Calculated properties

Formula & System & Functional & Remark & Mean phonon-defect scattering rate (2 THz) [ns⁻¹] & Mean phonon-defect scattering rate (3 THz) [ns⁻¹] & Mean phonon-defect scattering rate (4 THz) [ns⁻¹] & Mean phonon-defect scattering rate (6 THz) [ns⁻¹] & Mean phonon-defect scattering rate (8 THz) [ns⁻¹] & Mean phonon-defect scattering rate (12 THz) [ns⁻¹] \\
\hline
3C-CSi & nickel replacing carbon, neutral, defect concentration 1 × 10²⁰ cm⁻³ & HSE06 (partly with r²SCAN force constants) + T-matrix and Boltzmann transport & the same calculation in r2SCAN missed its lab check; from a small supercell, whose images affect the defect strongly & 8.4 & 360 & 470 & 230 & 170 & 150 \\